{"compound": "AlNbO₉V₂", "space_group": "C2/m", "method": "DFT (r2SCAN)", "ρ_calc [g/cm^3]": 3.95, "crystal binding energy relative to isolated atoms [eV atom⁻¹]": 6.16}
{"compound": "Br₂S₂", "space_group": "Aea2", "method": "r2SCAN+rVV10", "ρ_calc [g/cm^3]": 3.25, "energy above the convex hull of competing phases [meV per atom]": -22, "crystal binding energy relative to isolated atoms [eV atom⁻¹]": 2.33}
{"compound": "Be₂KP₂", "space_group": "I4/mmm", "method": "DFT (r2SCAN)", "ρ_calc [g/cm^3]": 2.26, "energy above the convex hull of competing phases [meV per atom]": 63, "crystal binding energy relative to isolated atoms [eV atom⁻¹]": 3.50, "electronic density of states at the Fermi level N(EF) [per eV per atom]": 0.18}
{"compound": "AsRh", "space_group": "Pnma", "method": "DFT (r2SCAN)", "ρ_calc [g/cm^3]": 9.46, "energy above the convex hull of competing phases [meV per atom]": 23, "crystal binding energy relative to isolated atoms [eV atom⁻¹]": 4.68, "electronic density of states at the Fermi level N(EF) [per eV per atom]": 0.43, "experiment": "density 9.72 g/cm³ (cherepanovite, natural mineral with minor Ru, Pt, Ni, calculated from X-ray cell)"}
{"compound": "RhSn3PO4", "space_group": "R3", "method": "r2SCAN+rVV10", "ρ_calc [g/cm^3]": 6.75, "energy above the convex hull of competing phases [meV per atom]": -12, "crystal binding energy relative to isolated atoms [eV atom⁻¹]": 5.07}
{"compound": "Br₆Cs₂IrTl", "space_group": "Fm3̄m", "method": "DFT-PBEsol", "ρ_calc [g/cm^3]": 5.63}
{"compound": "Pd4CuInGe", "space_group": "P4/mmm", "method": "DFT (r2SCAN)", "ρ_calc [g/cm^3]": 10.21, "crystal binding energy relative to isolated atoms [eV atom⁻¹]": 4.25, "electronic density of states at the Fermi level N(EF) [per eV per atom]": 0.194}
{"compound": "AsCu₂S₄Sb", "space_group": "P2₁/c", "method": "DFT (r2SCAN)", "ρ_calc [g/cm^3]": 4.68, "energy above the convex hull of competing phases [meV per atom]": 35, "crystal binding energy relative to isolated atoms [eV atom⁻¹]": 3.39}
{"compound": "MoTcTe₂", "space_group": "P6̄", "method": "r2SCAN+rVV10", "ρ_calc [g/cm^3]": 7.02, "energy above the convex hull of competing phases [meV per atom]": 58, "crystal binding energy relative to isolated atoms [eV atom⁻¹]": 4.68, "electronic density of states at the Fermi level N(EF) [per eV per atom]": 0.27}
{"compound": "SmAg2In", "space_group": "Fm-3m", "method": "DFT (r2SCAN)", "ρ_calc [g/cm^3]": 9.20, "energy above the convex hull of competing phases [meV per atom]": -30, "electronic density of states at the Fermi level N(EF) [per eV per atom]": 0.33}
{"compound": "F₂Na₂O₅Ta₂", "space_group": "Ima2", "method": "DFT (r2SCAN)", "ρ_calc [g/cm^3]": 5.98, "energy above the convex hull of competing phases [meV per atom]": 24, "crystal binding energy relative to isolated atoms [eV atom⁻¹]": 6.14, "experiment": "F2Na2O5Ta2 (β, C2/m): density 6.02 g/cm³ (direct density measurement)"}
{"compound": "AlCu₃Ga₄", "space_group": "P4/mmm", "method": "r2SCAN+rVV10", "ρ_calc [g/cm^3]": 7.12, "energy above the convex hull of competing phases [meV per atom]": 30, "crystal binding energy relative to isolated atoms [eV atom⁻¹]": 3.64, "electronic density of states at the Fermi level N(EF) [per eV per atom]": 0.27}
{"compound": "Li₆NS", "space_group": "P3̄m1", "method": "DFT (r2SCAN)", "ρ_calc [g/cm^3]": 1.19, "energy above the convex hull of competing phases [meV per atom]": 154, "crystal binding energy relative to isolated atoms [eV atom⁻¹]": 2.79, "electronic density of states at the Fermi level N(EF) [per eV per atom]": 0.27}
{"compound": "Ag3TeBr", "space_group": "Cc", "method": "DFT-PBE", "ρ_calc [g/cm^3]": 6.61, "energy above the convex hull of competing phases [meV per atom]": 34, "crystal binding energy relative to isolated atoms [eV atom⁻¹]": 2.42}
{"compound": "Cs2SnI2Cl2", "space_group": "Fmm2", "method": "r2SCAN+rVV10", "ρ_calc [g/cm^3]": 4.05, "energy above the convex hull of competing phases [meV per atom]": -8, "crystal binding energy relative to isolated atoms [eV atom⁻¹]": 3.11}
{"compound": "GaPd₃", "space_group": "Pm3̄m", "method": "DFT (LDA)", "ρ_calc [g/cm^3]": 11.56, "electronic density of states at the Fermi level N(EF) [per eV per atom]": 0.90}